Simulation summary

Fe2Pt (space group I4/mmm) by r²SCAN with the RPA's correction -> mean energy of a set of vacancies with the RPA's correction 1.04 eV
rubidium neodymium sulfide (RbNdS2) (space group R-3m, no. 166) by HSE06 (remark: 4f levels left out) -> calculated least direct gap 3.66 eV
benitoite-type BaSi4O9, face: (1 1 2) by r²SCAN, with faces that a learned potential relaxed and DFT didn't -> formation energy of a 5 nm particle, from slabs that a learned potential relaxed and DFT didn't -2.961 eV per atom
Lu2Sn2O7 (lutetium stannate) (space group Fd-3m, no. 227), (111) surface by r²SCAN (remark: may be polar) -> surface energy 1.56 J/m²
calcium gold nitride (Ca2AuN) (space group Cmcm, no. 63) by r²SCAN -> shear modulus 34 GPa, Young's modulus 86 GPa
Pd4Se (space group P-421c), (112) surface by the study of adsorption in HSE06 (starting from r²SCAN's structures) (remark: on one of two sides that nearly tie) -> adsorption energy of OH by HSE06 0.50 eV, adsorption energy of O less that of OH by HSE06 1.29 eV
yttrium germanide (YGe3) (space group Cmcm, no. 63), elements: metals by PBEsol -> energy of the cheapest swap of two unlike atoms 2.66 eV
La-Pt compound LaPt5 (space group P6/mmm, no. 191), (11-21) surface by r²SCAN -> surface energy 1.68 J/m²